Cu2CdSnTe2S2 (Fmm2), Sn-site vacancy (VSn)
functional: r²SCAN+rVV10 with HSE06 band edges
transition level above valence band (+2/+1): 0.12 eV
transition level below conduction band (+2/+1): 0.44 eV
transition level above valence band (+1/0): 0.17 eV
transition level below conduction band (+1/0): 0.39 eV

GaSb, interstitial Ca diffusion, doubly positive
functional: RPA+ on r²SCAN's orbitals
migration barrier (in all three dimensions): 1.49 eV

B20 RuSi, Ru vacancy hopping, path: the easiest
functional: HSE06 on a learned potential's paths
migration barrier: 3.01 eV

ZnPt3O6 (Cmmm), (110)-oriented surface, terminated by half a layer of ZnPt over 2 O
functional: DFT-r2SCAN
outer atoms move out from slab middle (Pt): -0.58 Å
outer atoms move out from slab middle (Zn): -0.51 Å

Ca4Ir0.75Pd0.25O6 (R-3c), random alloy
functional: DFT-HSE06
calculated band gap: 1.4 eV

Ba3SrIr2O9 (C2/c), neutral Ir-site vacancy (VIr), under iridium-rich conditions
functional: DFT-r2SCAN
unrelaxed formation energy: 8.09 eV

Tl2Te3 (C2/c), (10-1)-oriented surface, terminated by Te over Tl
functional: r²SCAN+rVV10
calculated gap at face: 0.70 eV

polar orthorhombic HfO2, V_Hf-mediated Zr_Hf diffusion, net charge -4
functional: RPA+ on r²SCAN's orbitals
remark: The r2SCAN search in 96 sites also met a path whose top is at only about 2.3 eV; this method missed its lab check
migration barrier (within the (0 1 0) plane): 2.89 eV

Ce3Ga4Cl (I4/mcm), (101)-oriented surface, terminated by half a layer of Cl over Ga
functional: DFT-r2SCAN
tensile surface stress averaged over directions: 0.8 N/m

Te2SO7 (Pmn2_1), interstitial H (H_i), growth conditions giving the lowest defect formation energy
functional: r²SCAN+rVV10 with HSE06 band edges
formation energy with Fermi level at valence band top (charge +1): -1.86 eV
formation energy with Fermi level at valence band top (charge 0): 1.61 eV
formation energy with Fermi level at valence band top (charge -1): 4.84 eV

Li3RhH6 (Pnma), (001)-oriented surface, terminated by H over Li, 2 H and Rh, from the bulk band edges
functional: DFT-r2SCAN
ionization energy: 5.9 eV

Cu2FeSiS4 (Pmn2_1), (110)-oriented surface, terminated by FeS over CuS
functional: DFT-r2SCAN
outer atoms move out from slab middle (S): 0.11 Å
outer atoms move out from slab middle (Fe): -0.65 Å

ZnO, S substitutional on O next to an Ag substitutional on Zn (SO–AgZn)
functional: DFT-HSE06
remark: Ag_Zn–S_O(+5) can rearrange into a lower defect; Ag_Zn–S_O(+5) has rearranged away from the named sites; the host may rearrange around Ag_Zn–S_O(+5); Ag_Zn–S_O(+5) may not be converged
transition level above valence band (+5/+3): 0.71 eV
transition level below conduction band (+5/+3): 1.82 eV

Eu2Co(SO4)2(TeO3)2 (P-1)
functional: DFT-r2SCAN
sizes of spin moments (with spin-orbit coupling, Eu): 6.33 μB
net spin moment (with spin-orbit coupling): 12.95 μB per formula unit

AlSnSbO6 (P-31c), Mg on Al's site, in the growth that favours it most
functional: r²SCAN with HSE06 band edges
remark: further charges may be stable
formation energy with Fermi level in mid gap: 1.74 eV

MgV2O6 (C2/c), (100)-oriented surface, terminated by O over O, V and O
functional: DFT-r2SCAN
filled surface states above valence top: 1.03 eV
tensile surface stress averaged over directions: 0.1 N/m